Calculated properties

Within PET-MAD-S 1.6 (machine-learned potential), SrSn5 (Immm) is found to have a G_VRH of 20.02 GPa, an E_Hill of 51.31 GPa, a Poisson's ratio νH in the Hill approximation of 0.282, a vL (polycrystal) of 3.209 km s⁻¹, an aggregate shear-wave velocity VS of 1.770 km s⁻¹ and a θD from the mean sound velocity of 190.1 K.
Within SevenNet-l3i5 (machine-learned potential), rhombohedral BaMg2P2O8 (R-3, no. 148) is found to have a G_VRH of 47.56 GPa, an E_Hill of 116.3 GPa, an elastic modulus C11 of 192.7 GPa, an elastic modulus C12 of 62.40 GPa, an elastic modulus C13 of 33.55 GPa and an elastic modulus C33 of 71.45 GPa.
tetragonal Cs2NbSeCl5 (I4mm, no. 107) was studied in GAM, where its G_VRH equals 4.17 GPa, its E_Hill equals 11.17 GPa, its elastic modulus C11 equals 18.73 GPa, its elastic modulus C12 equals 7.77 GPa and its elastic modulus C13 equals 9.33 GPa.
orthorhombic Y2LuNi3In3 (Amm2, no. 38) was studied in MACE-MPA-0 (machine-learned potential), where its G_VRH equals 37.69 GPa, its E_Hill equals 98.10 GPa, its largest normal-mode wavenumber at the simulation cell's Brillouin-zone center equals 176.8 1/cm, its mixing energy relative to YNiIn and LuNiIn in the P-62m structure equals 0.378 meV per atom, its Poisson's ratio νH in the Hill approximation equals 0.301 and its vL (polycrystal) equals 4.074 km s⁻¹.